{"compound": "CaYMnZrO6", "space_group": "Cc", "system": "(310) surface", "method": "r2SCAN meta-GGA", "surface energy [J/m²]": 1.19}
{"compound": "monoclinic In2Ti2O7", "space_group": "C2/m, monoclinic", "method": "r2SCAN meta-GGA", "total magnetic moment per atom [μB/atom]": 0.00}
{"compound": "BiMnF6", "space_group": "P-1", "method": "r2SCAN+U+rVV10", "remark": "the magnetic order is undecided", "site magnetic moment (max.) [μB]": 3.29, "volume magnetization μ0M [T]": 0.41, "energy gain of the FM state over the most stable alternative spin configuration [meV per magnetic atom]": 0.0}
{"compound": "trigonal SrCu2Te2", "space_group": "P-3m1, trigonal", "method": "r2SCAN+rVV10", "mass density [g cm⁻³]": 6.22, "E_coh [eV per atom]": 3.78}
{"compound": "rhombohedral Tb3Cr3Te4", "space_group": "R-3m, rhombohedral", "method": "r2SCAN meta-GGA", "volume per atom [Å³ per atom]": 24.4}
{"compound": "tetragonal Cu2MgGeSe4", "space_group": "I-4, tetragonal", "method": "r2SCAN+rVV10", "shear modulus of elasticity [GPa]": 25, "Young's modulus E [GPa]": 66}
{"compound": "triclinic AlCrGeSe5", "space_group": "P-1, triclinic", "method": "r2SCAN+rVV10", "volume per atom [Å³ per atom]": 23.6}
{"compound": "monoclinic Co3Rh5", "space_group": "C2/m, monoclinic", "method": "GGA-PBEsol", "E_f [eV per atom]": 0.11}
{"compound": "orthorhombic ThZr3Pt4", "space_group": "Pmc21, orthorhombic", "method": "r2SCAN meta-GGA", "total magnetic moment per atom [μB/atom]": 0.00}
{"compound": "ZnAl2SiN4", "space_group": "I-4", "method": "r2SCAN meta-GGA", "total magnetic moment per atom [μB/atom]": 0.00}
{"compound": "Pb3YbSn2S8", "space_group": "P1", "method": "HSE06 hybrid DFT", "calculated energy band gap [eV]": 1.31}
{"compound": "triclinic Au3IrOF4", "space_group": "P1, triclinic", "method": "r2SCAN meta-GGA", "mass density [g cm⁻³]": 10.93, "signed distance to the hull of all other phases (positive above) [meV per atom]": 36, "E_coh [eV per atom]": 3.57, "total density of states (TDOS) at EF [per eV per atom]": 0.35}